Computed values

| Compound | Space group | Case | Theory | Remark | Result |
|---|---|---|---|---|---|
| hexagonal Pt6CaB2 | P6/mmm, No. 191 | - | DFT (PBEsol) | - | theoretical band gap 0.0 eV |
| Zn2Cr3AlSe8 | R-3m | neutral Zn vacancy, 28-atom cell | DFT (PBEsol) | doubtful: the moment doesn't fit the electron count, so bands are partly filled on this k-mesh | net spin moment of the cell 16.2 μB; largest spin moment on one atom 2.805 μB |